DFT results

We ran rVV10 on CrIBr2 in #5 (spins ferromagnetic) and found that its largest atomic spin magnetic moment is 2.910 μB.
When TaNb2SiC4 in P3m1 (P3m1 order with 30% unlike pairs) is calculated with SevenNet-l3i5 (machine-learned potential), the energy relative to the P3m1 ordering with 40% unlike pairs is 0.944 meV per atom.
We ran r2SCAN on the Ir-Ag-Cu compound Ir3AgCu2 in #156 (-0.5% biaxial strain in the (10-10) plane) and found that its unit-cell parameter c is 13.18 Å, its ρ is 16.18 g cm⁻³, its mean nearest-neighbour distance is 2.599 Å, its minimum first-shell distance around Cu is 2.491 Å, its maximum first-shell bond length around copper is 2.708 Å and its (10-10) out-of-plane strain is 0.373 %.
When PdSrP2O6 in #146 is calculated with DD-PBE0, the calculated VBM–CBM gap is 3.79 eV.
We ran PBEsol on V11Ir in Immm and found that its softest optical mode frequency at q = 0 (negative if unstable) is 143.6 1/cm.
When InSbF6 in #12 (-1.5% uniaxial strain along [100]) is calculated with PBEsol (remark: doubtful), the harmonic average of the effective mass of holes over crystal directions is 1.226 mₑ.
We ran B3PW91 on La3LuSc2O9 in P3m1 (-2% biaxial strain in the (0001) plane) and found that its calculated VBM–CBM gap is 4.86 eV.
We ran LDA on orthorhombic germanium(II) sulfide in #62 (remark: doubtful: it relaxed to a cell whose proportions differ from the given one's by over 8%) and found that its E − E_rocksalt is -13.93 meV per atom.
When iridium germanide (IrGe4) in #152 is calculated with r2SCAN (remark: doubtful: the average over energy may be far from the value at the Fermi level itself, and can even change the other way), the density of states within about 0.4 eV of the Fermi energy is 0.208 states/eV per atom.
We ran BLYP on the V-Sn compound VSn2 in #70 (remark: doubtful: it includes the strain energy of another functional's geometry) and found that its formation energy per atom is 0.21 eV per atom.
When hafnium gallium carbide (Hf2GaC) in #160 (at 2 GPa) is calculated with AM05 (remark: doubtful: the average over energy may be far from the value at the Fermi level itself, and can even change the other way), the density of states within about 0.2 eV of the Fermi energy is 0.277 states/eV per atom.
We ran HSE06 on CoRu2Sb in Fm-3m (+2% biaxial strain in the (111) plane) and found that its calculated VBM–CBM gap is 0.00 eV.